Calculated properties

DFT-PBEsol predicts that the CaBe2As2(11-20) surface in P-3m1, #164 (3.9 Å thick) has an EA of 2.64 eV.
PBEsol+D3(BJ) gives the CdSnP2(11-20) surface in R3m, #160 (8.5 Å thick) an EA of 4.61 eV. As measured, CdSnP2 (chalcopyrite, I-42d) has an electron affinity of 4.41 eV.
DFT-PBE predicts that the Al2Si2O7(001) surface in C2/c, #15 (4.4 Å thick) has an EA of 2.37 eV.
DFT-PBEsol predicts that the InSc2N3(010) surface in Immm, #71 (9.1 Å thick) has an EA of 2.98 eV.